compound, space group, theory, result
hexagonal RbTe, "P63/mmc, no. 194", DFT-PBE, ρ_calc 3.75 g cm⁻³; formation energy with respect to competing phases 25 meV atom⁻¹; cohesive energy (E_coh) 2.42 eV/atom; electronic density of states at the Fermi level N(EF) 0.93 per eV per atom
NiAs-type beryllium telluride, -, DFT (r2SCAN), volume per atom 19.4 Å³/atom
Li4OsH6, R-3c, r²SCAN+rVV10, formation energy from the elements -0.47 eV/atom
BaY2F8, C2/m, hybrid DFT (HSE06), calculated band-gap energy 9.50 eV
cubic Co2TaAl, "Fm-3m, no. 225", DFT (r2SCAN), calculated band-gap energy 0.00 eV
tetragonal EuTe2 (europium ditelluride), "I4/mcm, no. 140", r²SCAN+rVV10, volume per atom 32.2 Å³/atom
monoclinic SnGeOF2, "C2/m, no. 12", rev-vdW-DF2, volume per atom 17.9 Å³/atom
Ni2CuAuSn4, P-3m1, DFT-PBEsol, net magnetization 0.00 μB per atom